According to vdW-DF3-opt1, MgCdPt2O6 (No. 146) has a volume of 11.2 Å³ per atom.